Relaxed structures from a DFT study of these cases:
- a regular Si-Si bond with added OH near the interface of nitrided SiO2 on Si(001)
- a regular Si-Si bond near the interface of nitrided SiO2 on Si(001)

They can include metastable forms and reference structures, such as a clean host or a free molecule. Learned potentials proposed many of the starting structures, and made any amorphous part.

A periodic cell (H6N9O80Si169, charge -1), relaxed in r2SCAN:
264
Lattice="12.1738 0 0 0 12.1738 0 0.1774 0.0424 29.7856" pbc="T T T"
O 0.748 5.765 0.129
O 4.861 9.848 0.17
O 7.216 2.593 0.3
Si 10.7 11.717 0.341
Si 1.615 0.285 0.375
Si 8.766 3.045 0.559
O 1.291 3.405 0.637
Si 4.035 5.383 0.553
Si 10.771 7.878 0.601
Si 6.36 10.362 0.614
Si 5.784 1.912 0.667
Si 8.491 6.996 0.734
Si 3.417 9.278 0.729
Si 0.076 6.335 1.559
Si 9.793 1.257 1.735
Si 1.413 2.209 1.75
Si 10.943 9.873 1.814
Si 4.856 3.664 1.901
Si 8.613 4.962 1.886
Si 3.757 7.29 1.878
Si 7.347 8.643 1.907
Si 6.105 0.036 2.001
Si 2.419 10.934 1.971
Si 11.643 1.844 3.1
Si 10.56 5.441 3.092
Si 1.837 6.756 3.124
Si 8.027 0.618 3.216
Si 3.08 2.975 3.25
Si 6.738 4.325 3.198
Si 5.555 7.92 3.246
Si 9.162 9.288 3.247
Si 0.593 10.305 3.249
Si 4.24 11.645 3.299
Si 9.852 7.331 4.444
Si 0.033 0.03 4.53
Si 7.379 2.476 4.531
Si 11.055 3.65 4.523
Si 2.43 4.887 4.488
Si 6.147 6.107 4.602
Si 1.247 8.508 4.586
Si 4.894 9.764 4.57
Si 3.701 1.251 4.685
Si 8.574 11.032 4.66
Si 1.835 0.63 5.949
Si 5.574 1.863 5.945
Si 9.206 3.083 5.889
Si 0.661 4.28 5.913
Si 4.27 5.494 5.884
Si 8.025 6.727 5.869
Si 11.593 7.926 5.917
Si 3.08 9.14 5.926
Si 6.717 10.388 5.941
Si 10.424 11.621 5.957
Si 6.135 0.031 7.311
Si 9.8 1.274 7.288
Si 1.258 2.471 7.296
Si 4.915 3.69 7.27
Si 8.597 4.91 7.26
Si 12.209 6.107 7.268
Si 3.69 7.312 7.277
Si 7.374 8.543 7.251
Si 11.013 9.765 7.283
Si 2.469 10.969 7.279
Si 7.979 0.636 8.64
Si 3.096 3.069 8.642
Si 6.747 4.313 8.615
Si 10.403 5.517 8.644
Si 1.856 6.716 8.632
Si 5.539 7.933 8.615
Si 9.176 9.165 8.636
Si 0.663 10.363 8.646
Si 4.29 11.589 8.643
Si 11.612 1.876 8.661
Si 12.225 0.024 9.991
Si 3.671 1.233 10.002
Si 7.361 2.474 9.965
Si 11.018 3.708 10.009
Si 2.485 4.904 9.998
Si 6.138 6.128 9.998
Si 9.78 7.342 10.003
Si 1.266 8.541 10.003
Si 4.92 9.76 9.993
Si 8.575 10.984 10.007
Si 5.523 1.853 11.299
Si 9.18 3.103 11.331
Si 1.849 0.626 11.387
Si 0.682 4.276 11.373
Si 4.293 5.565 11.361
Si 7.957 6.721 11.368
Si 11.609 7.956 11.357
Si 3.093 9.139 11.364
Si 6.738 10.387 11.363
Si 10.415 11.584 11.353
Si 9.832 1.277 12.646
Si 4.921 3.695 12.613
Si 6.127 0.065 12.701
Si 8.562 4.891 12.732
Si 12.244 6.127 12.682
Si 7.329 8.546 12.719
Si 10.992 9.767 12.745
Si 2.452 10.944 12.725
Si 1.251 2.446 12.771
Si 3.709 7.375 12.804
Si 8.002 0.749 13.966
Si 3.171 3.059 14.011
Si 6.673 4.278 14.031
Si 10.46 5.466 14.024
Si 4.277 11.579 14.047
Si 11.575 1.838 14.134
Si 1.835 6.727 14.12
Si 9.151 9.131 14.07
Si 0.648 10.315 14.14
Si 5.555 7.994 14.18
Si 8.503 11.054 15.256
Si 3.776 1.251 15.396
Si 7.422 2.548 15.414
Si 2.505 4.837 15.365
Si 9.773 7.241 15.357
Si 10.925 3.688 15.499
Si 6.142 6.07 15.45
Si 4.963 9.889 15.545
Si 12.235 12.143 15.483
Si 1.188 8.501 15.583
Si 5.801 1.317 16.621
Si 10.204 11.815 16.649
Si 1.854 0.913 16.715
Si 0.81 3.881 16.668
Si 8.833 4.045 16.651
Si 4.171 5.823 16.704
Si 7.994 6.703 16.728
Si 6.63 11.22 16.681
O 9.723 1.217 16.818
Si 3.194 8.889 16.792
Si 11.381 8.009 16.863
H 10.818 9.385 16.904
O 3.697 7.354 17.037
O 7.286 8.354 16.993
O 1.295 2.388 17.214
H 10.024 1.713 17.585
H 5.567 1.793 18.013
O 0.719 4.864 17.97
O 2.295 12.162 18.008
O 8.966 3.454 18.236
O 4.258 5.166 18.208
N 7.216 10.771 18.322
N 9.991 11.172 18.259
Si 7.081 9.037 18.448
N 3.039 9.498 18.437
O 0.439 10.407 18.418
Si 1.972 10.789 18.815
Si 8.424 6.657 19.025
O 5.598 8.723 19.009
Si 8.504 11.639 19.068
O 8.294 1.1 19.244
Si 11.202 7.42 19.248
Si 11.226 10.498 19.251
O 8.148 8.251 19.419
Si 8.371 2.708 19.532
Si 0.854 5.194 19.541
O 7.172 5.796 19.585
Si 4.107 8.734 19.588
Si 3.827 5.588 19.719
N 9.966 6.176 19.698
O 0.448 6.761 19.735
O 3.727 7.191 19.938
O 6.882 3.222 19.978
O 2.362 4.962 20.069
N 10.993 8.957 20.093
O 11.902 4.315 20.314
O 1.991 11.037 20.414
O 11.34 11.657 20.407
Si 6.545 4.7 20.575
O 8.747 11.16 20.61
Si 10.376 4.766 20.709
O 4.948 4.919 20.688
N 9.407 3.265 20.831
O 4.069 9.609 20.967
Si 10.078 11.641 21.429
Si 2.938 10.56 21.631
Si 10.74 8.967 21.814
O 7.334 4.962 21.975
O 9.845 0.858 22.131
Si 9.328 2.366 22.331
O 10.49 5.311 22.26
O 9.439 8.132 22.283
O 3.49 11.924 22.305
O 10.461 10.453 22.434
O 12.041 8.445 22.635
O 2.175 9.695 22.755
O 5.853 0.494 23.096
O 7.863 2.215 23.059
O 10.392 2.976 23.373
Si 7.041 5.629 23.409
Si 10.989 4.462 23.546
O 5.443 5.52 23.491
Si 4.313 0.305 23.561
O 0.425 4.42 23.619
O 7.42 7.197 23.571
Si 0.966 9.1 23.625
Si 8.74 8.132 23.751
Si 6.994 1.211 24.001
O 2.895 5.231 24.015
O 3.856 1.759 24.156
O 8.396 9.622 24.322
O 7.917 0.049 24.593
O 7.781 4.767 24.568
O 1.46 7.917 24.614
O 0.393 10.276 24.567
Si 1.571 4.629 24.723
Si 4.366 5.419 24.655
H 9.64 7.494 24.705
O 4.157 11.387 24.751
O 10.375 5.018 24.933
O 10.296 11.432 25.088
O 6.186 1.942 25.248
Si 8.742 10.972 25.162
Si 4.628 2.444 25.44
O 4.656 4.066 25.502
O 4.506 6.774 25.529
O 1.878 3.282 25.554
Si 8.975 4.624 25.656
Si 11.675 10.91 25.739
O 1.098 5.644 25.865
O 5.361 9.377 25.898
Si 0.908 7.219 25.965
O 11.51 7.437 26.225
Si 4.358 10.64 26.15
O 9.047 3.123 26.261
Si 5.264 7.851 26.475
O 0.361 12.05 26.492
O 2.977 9.989 26.718
O 8.378 10.742 26.719
O 6.744 7.345 26.799
N 3.769 2.028 26.899
O 8.722 5.634 26.874
O 11.273 9.873 26.907
Si 2.29 2.922 27.08
O 1.703 7.759 27.251
O 9.222 8.184 27.255
Si 10.819 8.396 27.322
O 4.853 11.731 27.26
O 10.796 1.475 27.48
Si 8.152 6.999 27.491
Si 9.393 2.252 27.59
O 1.151 2.018 27.744
Si 2.868 8.729 27.744
Si 12.244 0.836 27.767
H 7.266 1.329 27.789
O 4.302 7.955 27.78
N 8.232 1.033 27.858
Si 4.209 0.834 28.052
O 2.346 4.238 28.05
Si 8.446 11.535 28.129
O 9.54 3.302 28.834
O 11.35 8.084 28.802
O 9.866 11.316 28.903
O 2.946 0.404 28.974
O 5.347 1.474 29.008
O 7.295 10.841 29.029
O 7.93 6.797 29.065
H 5.117 5.624 29.175
O 2.556 9.187 29.247
N 0.213 0.1 29.349
Si 2.095 4.697 29.605

A periodic cell (H6N9O80Si169, charge -1), relaxed in r2SCAN:
264
Lattice="12.1738 0 0 0 12.1738 0 0.1774 0.0424 29.7856" pbc="T T T"
O 0.745 5.771 0.126
O 4.862 9.85 0.168
O 7.213 2.601 0.299
Si 10.698 11.722 0.338
Si 1.614 0.291 0.369
Si 4.032 5.387 0.548
Si 8.763 3.051 0.559
O 1.288 3.411 0.633
Si 10.768 7.887 0.593
Si 6.361 10.364 0.613
Si 5.781 1.918 0.661
Si 8.487 7.003 0.729
Si 3.416 9.283 0.726
Si 0.075 6.345 1.554
Si 9.791 1.263 1.734
Si 1.412 2.213 1.746
Si 10.943 9.879 1.812
Si 4.855 3.669 1.898
Si 8.613 4.97 1.883
Si 3.757 7.294 1.874
Si 7.349 8.648 1.909
Si 6.106 0.042 1.996
Si 2.419 10.941 1.967
Si 11.643 1.849 3.098
Si 10.561 5.448 3.088
Si 1.837 6.763 3.121
Si 8.026 0.623 3.216
Si 3.079 2.979 3.246
Si 6.738 4.331 3.194
Si 5.555 7.924 3.244
Si 9.165 9.293 3.25
Si 0.594 10.311 3.247
Si 4.242 11.649 3.296
Si 9.86 7.336 4.446
Si 0.035 0.036 4.53
Si 7.38 2.483 4.53
Si 11.058 3.656 4.52
Si 2.43 4.892 4.483
Si 6.149 6.113 4.6
Si 1.252 8.516 4.585
Si 4.897 9.769 4.568
Si 3.701 1.255 4.682
Si 8.577 11.038 4.662
Si 1.837 0.636 5.949
Si 5.574 1.868 5.943
Si 9.209 3.087 5.887
Si 0.664 4.287 5.911
Si 4.27 5.5 5.879
Si 8.029 6.731 5.867
Si 11.603 7.93 5.921
Si 3.084 9.148 5.926
Si 6.72 10.39 5.941
Si 10.428 11.625 5.962
Si 6.137 0.036 7.308
Si 9.804 1.28 7.29
Si 1.262 2.481 7.295
Si 4.913 3.697 7.267
Si 8.604 4.915 7.257
Si 0.049 6.111 7.276
Si 3.691 7.316 7.272
Si 7.38 8.545 7.251
Si 11.022 9.768 7.288
Si 2.473 10.977 7.283
Si 7.981 0.637 8.639
Si 3.097 3.082 8.647
Si 6.75 4.315 8.605
Si 10.409 5.525 8.643
Si 1.872 6.719 8.647
Si 5.54 7.931 8.606
Si 9.185 9.166 8.638
Si 4.295 11.603 8.646
Si 11.618 1.886 8.66
Si 0.673 10.365 8.655
Si 0.062 0.036 9.989
Si 3.677 1.252 10.006
Si 7.361 2.478 9.958
Si 11.03 3.721 10.01
Si 2.503 4.91 10.026
Si 6.14 6.124 9.99
Si 9.79 7.345 10.011
Si 1.271 8.539 10.018
Si 4.918 9.757 9.976
Si 8.587 10.986 10.007
Si 5.531 1.866 11.309
Si 9.182 3.109 11.313
Si 6.742 10.361 11.339
Si 1.86 0.634 11.388
Si 0.68 4.304 11.391
Si 4.331 5.548 11.393
Si 7.954 6.714 11.358
Si 11.61 7.966 11.379
Si 3.111 9.134 11.367
Si 10.428 11.597 11.35
Si 9.851 1.304 12.632
Si 6.115 0.035 12.657
Si 4.974 3.689 12.687
Si 8.577 4.891 12.719
Si 12.24 6.147 12.727
Si 7.33 8.527 12.711
Si 2.445 10.938 12.715
Si 1.273 2.468 12.763
Si 3.72 7.363 12.81
Si 11.005 9.796 12.756
Si 7.991 0.726 13.891
Si 3.176 3.08 14.039
Si 10.397 5.556 14.048
Si 9.127 9.18 14.046
Si 4.282 11.565 14.021
Si 11.583 1.91 14.12
Si 6.763 4.278 14.111
Si 1.846 6.769 14.142
Si 5.57 7.975 14.194
Si 0.658 10.351 14.157
Si 8.439 11.092 15.239
Si 12.169 0.033 15.446
Si 3.745 1.223 15.367
Si 7.406 2.414 15.402
Si 2.519 4.88 15.387
Si 9.856 7.378 15.401
Si 11.067 3.832 15.479
Si 6.177 6.061 15.524
Si 4.933 9.88 15.541
Si 1.129 8.504 15.621
H 10.835 9.727 16.329
Si 10.363 11.124 16.512
Si 5.741 1.286 16.624
Si 1.822 0.881 16.679
Si 9.33 2.882 16.709
Si 0.893 3.903 16.744
Si 7.986 6.988 16.712
Si 6.582 11.218 16.685
Si 4.17 5.824 16.761
Si 11.681 7.213 16.816
Si 3.159 8.879 16.787
O 7.28 8.495 17.016
O 10.215 1.542 17.123
O 3.735 7.37 17.054
O 1.35 2.369 17.174
H 10.184 1.216 18.027
H 5.556 1.821 18.001
O 2.269 12.131 17.969
O 8.822 3.513 18.162
O 0.893 4.668 18.168
N 9.978 11.132 18.234
O 4.181 5.171 18.269
N 7.184 10.811 18.34
N 3.019 9.493 18.435
O 0.409 10.382 18.391
Si 7.06 9.094 18.519
Si 1.939 10.775 18.794
Si 8.432 6.657 19.012
O 5.581 8.741 19.031
Si 8.513 11.647 19.03
O 8.339 1.129 19.158
Si 11.23 7.396 19.195
Si 11.214 10.462 19.25
O 8.123 8.249 19.43
Si 8.35 2.736 19.515
O 7.177 5.773 19.528
Si 4.08 8.753 19.598
Si 0.885 5.171 19.681
N 9.956 6.168 19.695
Si 3.811 5.609 19.795
O 0.446 6.736 19.794
O 6.867 3.22 19.996
O 3.723 7.217 19.974
N 10.997 8.934 20.087
O 2.381 5 20.272
O 11.894 4.326 20.436
O 1.956 11.047 20.392
O 11.32 11.658 20.373
Si 6.557 4.718 20.569
O 8.731 11.203 20.584
Si 10.356 4.796 20.738
O 4.973 4.954 20.719
N 9.394 3.278 20.804
O 4.049 9.648 20.963
Si 10.072 11.648 21.409
Si 2.901 10.587 21.617
Si 10.726 8.955 21.799
O 7.36 5.005 21.956
O 9.853 0.871 22.106
Si 9.321 2.372 22.31
O 10.42 5.336 22.295
O 9.412 8.141 22.27
O 3.449 11.949 22.298
O 10.445 10.452 22.406
O 12.011 8.438 22.649
O 2.138 9.711 22.733
O 7.852 2.211 23.03
O 5.83 0.502 23.079
O 10.379 2.987 23.355
Si 7.047 5.638 23.404
Si 4.289 0.319 23.549
O 5.45 5.51 23.482
O 0.406 4.446 23.613
Si 10.968 4.475 23.553
O 7.412 7.206 23.589
Si 0.945 9.108 23.618
Si 8.736 8.14 23.747
Si 6.978 1.216 23.98
O 2.891 5.236 23.999
O 3.841 1.774 24.148
O 8.393 9.63 24.319
O 7.897 0.052 24.576
O 7.785 4.764 24.554
Si 4.363 5.425 24.639
O 1.458 7.937 24.61
O 0.375 10.288 24.558
Si 1.563 4.643 24.709
H 9.648 7.503 24.69
O 4.139 11.4 24.739
O 10.373 5.005 24.958
O 10.284 11.452 25.077
O 6.176 1.954 25.226
Si 8.732 10.984 25.154
Si 4.618 2.455 25.429
O 1.865 3.295 25.544
O 4.646 4.077 25.497
O 4.505 6.785 25.506
Si 8.962 4.621 25.662
Si 11.659 10.922 25.73
O 1.105 5.66 25.856
O 5.349 9.389 25.882
Si 0.906 7.233 25.958
Si 4.348 10.653 26.138
O 11.507 7.445 26.218
O 9.024 3.119 26.265
Si 5.256 7.863 26.458
O 0.35 12.055 26.487
O 2.97 10.003 26.714
O 8.372 10.754 26.712
O 6.735 7.359 26.791
N 3.761 2.038 26.89
O 8.695 5.632 26.875
O 11.25 9.882 26.893
Si 2.281 2.932 27.069
O 1.694 7.774 27.247
O 9.214 8.183 27.244
O 4.848 11.745 27.246
Si 10.81 8.402 27.312
O 10.788 1.479 27.477
Si 8.139 7.005 27.487
Si 9.383 2.253 27.593
O 1.143 2.025 27.733
Si 2.863 8.741 27.737
Si 12.238 0.842 27.762
H 7.258 1.33 27.803
O 4.295 7.963 27.763
N 8.225 1.035 27.867
Si 4.204 0.845 28.042
O 2.337 4.245 28.044
Si 8.443 11.536 28.127
O 9.538 3.307 28.834
O 11.342 8.098 28.794
O 9.864 11.319 28.901
O 2.943 0.414 28.966
O 5.343 1.483 29.001
O 7.294 10.835 29.024
O 7.92 6.811 29.062
H 5.113 5.629 29.17
O 2.558 9.195 29.242
N 0.21 0.107 29.344
Si 2.09 4.702 29.6

A periodic cell (H6N9O80Si169, net moment 1 μB), relaxed in r2SCAN:
264
Lattice="12.1738 0 0 0 12.1738 0 0.1774 0.0424 29.7856" pbc="T T T"
O 0.745 5.767 0.129
O 4.859 9.85 0.161
O 7.214 2.592 0.295
Si 10.694 11.722 0.336
Si 1.611 0.288 0.371
Si 4.033 5.384 0.548
Si 8.762 3.049 0.554
O 1.291 3.404 0.628
Si 10.768 7.878 0.597
Si 6.357 10.366 0.607
Si 5.782 1.915 0.664
Si 8.487 6.997 0.729
Si 3.415 9.28 0.724
Si 0.074 6.337 1.558
Si 9.789 1.261 1.732
Si 1.411 2.211 1.744
Si 10.941 9.875 1.806
Si 4.854 3.666 1.897
Si 8.61 4.965 1.882
Si 3.756 7.291 1.872
Si 7.345 8.646 1.901
Si 6.102 0.037 1.998
Si 2.417 10.936 1.966
Si 11.642 1.844 3.096
Si 10.558 5.44 3.087
Si 1.838 6.755 3.12
Si 8.024 0.618 3.213
Si 3.078 2.973 3.245
Si 6.737 4.325 3.194
Si 5.554 7.92 3.24
Si 9.163 9.286 3.241
Si 0.592 10.303 3.243
Si 4.239 11.643 3.296
Si 9.854 7.328 4.44
Si 0.033 0.028 4.525
Si 7.376 2.476 4.529
Si 11.053 3.649 4.519
Si 2.429 4.884 4.483
Si 6.145 6.107 4.598
Si 1.249 8.507 4.582
Si 4.895 9.761 4.567
Si 3.699 1.249 4.682
Si 8.575 11.029 4.655
Si 1.835 0.625 5.946
Si 5.572 1.862 5.944
Si 9.205 3.08 5.885
Si 0.66 4.279 5.908
Si 4.268 5.489 5.879
Si 8.024 6.724 5.864
Si 11.597 7.92 5.914
Si 3.082 9.136 5.925
Si 6.72 10.382 5.936
Si 10.425 11.616 5.954
Si 7.373 8.535 7.246
Si 6.136 0.025 7.302
Si 9.801 1.27 7.282
Si 1.26 2.471 7.287
Si 4.914 3.69 7.268
Si 8.597 4.908 7.254
Si 0.042 6.103 7.269
Si 3.689 7.303 7.27
Si 11.016 9.756 7.28
Si 2.47 10.964 7.277
Si 7.98 0.63 8.633
Si 3.094 3.07 8.64
Si 6.749 4.312 8.612
Si 10.405 5.513 8.639
Si 1.864 6.707 8.64
Si 5.538 7.916 8.606
Si 9.179 9.154 8.632
Si 0.667 10.348 8.647
Si 4.295 11.583 8.637
Si 11.615 1.872 8.652
Si 0.059 0.019 9.977
Si 3.679 1.234 9.991
Si 7.365 2.47 9.958
Si 11.025 3.706 9.999
Si 2.498 4.9 10.017
Si 6.144 6.122 10.006
Si 9.785 7.333 10.007
Si 1.266 8.528 10.014
Si 4.91 9.737 9.977
Si 8.576 10.975 9.997
Si 5.528 1.855 11.292
Si 9.187 3.097 11.315
Si 6.731 10.354 11.33
Si 10.421 11.579 11.332
Si 1.862 0.61 11.366
Si 0.676 4.28 11.373
Si 4.319 5.545 11.386
Si 7.962 6.72 11.378
Si 11.606 7.945 11.371
Si 3.097 9.123 11.37
Si 6.089 0.021 12.642
Si 9.84 1.271 12.623
Si 1.282 2.438 12.736
Si 4.968 3.681 12.654
Si 8.577 4.878 12.73
Si 12.239 6.118 12.71
Si 7.332 8.547 12.726
Si 11.001 9.778 12.743
Si 2.451 10.935 12.717
Si 3.717 7.358 12.815
Si 7.971 0.681 13.868
Si 3.182 3.049 14.009
Si 4.274 11.561 14.043
Si 11.614 1.817 14.094
Si 6.745 4.268 14.09
Si 10.426 5.484 14.057
Si 1.839 6.719 14.134
Si 9.153 9.178 14.075
Si 0.653 10.31 14.142
Si 5.569 7.978 14.191
Si 8.463 11.104 15.292
Si 3.747 1.233 15.384
Si 7.349 2.377 15.355
Si 11.066 3.699 15.444
Si 2.544 4.834 15.364
Si 9.786 7.301 15.368
Si 6.162 6.052 15.494
Si 12.246 12.149 15.485
Si 1.2 8.502 15.585
Si 4.954 9.88 15.552
Si 5.737 1.277 16.649
Si 9.228 2.877 16.619
Si 10.225 11.764 16.64
Si 1.855 0.909 16.737
Si 0.893 3.877 16.696
Si 4.178 5.819 16.734
Si 7.933 6.97 16.715
Si 6.589 11.224 16.72
Si 3.192 8.885 16.806
Si 11.401 8.043 16.873
H 10.843 9.427 16.895
O 7.263 8.49 17.025
O 10.017 1.348 17.125
O 3.713 7.354 17.05
O 1.311 2.381 17.277
H 10.556 1.485 17.924
H 5.565 1.852 18.01
O 0.741 4.88 17.971
O 2.303 12.155 18.021
O 8.877 3.42 18.144
O 4.232 5.16 18.235
N 9.966 11.188 18.261
N 3.02 9.492 18.449
O 0.421 10.433 18.413
N 7.176 10.797 18.377
Si 7.044 9.084 18.533
Si 1.96 10.788 18.829
Si 8.407 6.658 19.011
O 5.571 8.706 19.042
Si 8.48 11.649 19.093
O 8.273 1.11 19.229
Si 11.194 7.439 19.25
Si 11.216 10.507 19.259
O 8.128 8.249 19.429
Si 8.335 2.719 19.524
Si 0.846 5.202 19.55
O 7.159 5.778 19.53
Si 4.071 8.733 19.617
Si 3.804 5.59 19.746
N 9.951 6.185 19.665
O 0.429 6.767 19.742
O 6.857 3.237 19.966
O 3.691 7.193 19.956
O 2.343 4.96 20.097
N 10.98 8.973 20.095
O 11.877 4.311 20.28
O 1.966 11.03 20.426
O 11.321 11.69 20.388
Si 6.534 4.72 20.572
O 8.743 11.173 20.624
Si 10.363 4.785 20.697
O 4.942 4.939 20.702
N 9.386 3.286 20.79
O 4.052 9.622 20.979
Si 10.08 11.663 21.439
Si 2.921 10.575 21.65
Si 10.739 8.982 21.828
O 7.342 5.005 21.95
O 9.839 0.892 22.102
O 10.492 5.333 22.236
Si 9.304 2.392 22.314
O 9.429 8.159 22.281
O 3.475 11.944 22.3
O 10.479 10.477 22.432
O 12.043 8.453 22.628
O 2.167 9.703 22.767
O 7.837 2.232 23.023
O 5.843 0.497 23.09
O 10.373 3.009 23.338
Si 7.039 5.646 23.404
Si 10.989 4.486 23.532
O 5.443 5.516 23.477
Si 4.303 0.316 23.564
O 0.423 4.429 23.6
O 7.411 7.215 23.561
Si 0.961 9.101 23.639
Si 8.726 8.155 23.754
Si 6.984 1.225 23.989
O 2.891 5.242 24.008
O 3.852 1.772 24.152
O 8.386 9.65 24.308
O 7.791 4.776 24.544
O 7.932 0.079 24.566
Si 4.364 5.428 24.646
O 1.455 7.912 24.611
O 0.38 10.274 24.572
Si 1.567 4.635 24.714
H 9.63 7.516 24.702
O 4.14 11.392 24.742
O 10.373 5.04 24.914
O 10.295 11.44 25.082
O 6.183 1.958 25.234
Si 8.738 10.995 25.158
Si 4.622 2.456 25.439
O 1.876 3.289 25.544
O 4.654 4.078 25.495
O 4.512 6.787 25.508
Si 8.977 4.638 25.647
Si 11.669 10.919 25.747
O 1.075 5.644 25.853
O 5.354 9.388 25.888
Si 0.898 7.219 25.966
Si 4.346 10.646 26.146
O 9.055 3.138 26.248
O 11.502 7.455 26.217
Si 5.262 7.862 26.466
O 0.359 12.06 26.487
O 2.967 9.988 26.71
O 8.364 10.764 26.709
O 6.743 7.358 26.787
N 3.766 2.039 26.896
O 8.719 5.652 26.856
O 11.264 9.886 26.914
Si 2.285 2.933 27.075
O 1.701 7.753 27.247
O 4.842 11.741 27.248
O 9.215 8.2 27.251
Si 10.813 8.406 27.323
O 10.792 1.484 27.469
Si 8.147 7.012 27.487
Si 9.391 2.264 27.582
O 1.145 2.028 27.736
Si 2.864 8.729 27.739
Si 12.24 0.846 27.764
N 8.226 1.049 27.847
H 7.26 1.35 27.804
O 4.299 7.957 27.769
Si 4.203 0.842 28.048
O 2.338 4.25 28.041
Si 8.437 11.551 28.125
O 9.535 3.312 28.828
O 11.347 8.082 28.797
O 9.858 11.329 28.896
O 2.939 0.411 28.966
O 5.344 1.477 29.004
O 7.287 10.854 29.021
O 7.929 6.798 29.057
H 5.116 5.625 29.17
O 2.554 9.187 29.242
N 0.207 0.107 29.343
Si 2.092 4.701 29.601
